An ordered monolayer of the sulfonic acid C18H38O3S (R-SO3H → RSO3* + ½ H2, R = octadecyl) on bare (111)-oriented platinum surface (3.75 molecules per nm², 1 per cell) was studied in rev-vdW-DF2 (remark: this kind of calculation missed its lab check; such changes were mostly too negative), where its work function change upon coating equals -0.25 eV.
Within optB88-vdW on rev-vdW-DF2 geometries, an ordered monolayer of the carboxylic acid C7H5F9O2 (R-COOH → RCOO* + ½ H2, R = 1H,1H,2H,2H-perfluorohexyl) on bare Ta(110) (3.26 molecules per nm², 1 per cell) (remark: this kind of calculation missed its lab check; such changes were mostly too negative; noisy by about 0.05 eV; a carboxylate has bent over, and binds through its carbon too) is found to have a work function change upon coating of 0.44 eV.
Within optB88-vdW on rev-vdW-DF2 geometries, an ordered monolayer of the silanetriol C11H26O3Si (O-H* + R-Si(OH)3 → O-Si(OH)2R* + H2O, R = undecyl) on 4H-SiC(0001), with one OH on each top Si atom (3.49 molecules per nm², 2 per cell) (remark: this kind of calculation missed its lab check; on the hexagonally stacked one of this polytype's two terraces; such changes were mostly too negative; the silanes aren't cross-linked; the uncoated slab has two close forms, which differ in work function) is found to have a work function change upon coating (vacuum level shift, no band bending) of 0.52 eV.
Within BEEF-vdW on rev-vdW-DF2 geometries, an ordered monolayer of the thiol C12H26S (R-SH → RS* + ½ H2, R = dodecyl) on bare (111)-oriented aluminum surface (4.84 molecules per nm², 1 per cell) (remark: this kind of calculation missed its lab check; such changes were mostly too negative; a thicker slab binds a little more weakly) is found to have a work function change upon coating of -0.77 eV.
An ordered monolayer of the alcohol C4H10O (R-OH → RO* + H*, R = butyl, H* on a surface anion) on unmodified AlN (101̄0) surface (4.32 molecules per nm², 2 per cell) was studied in optB88-vdW on rev-vdW-DF2 geometries (remark: this kind of calculation missed its lab check; such changes were mostly too negative), where its work function change upon coating (vacuum level shift, no band bending) equals -0.18 eV.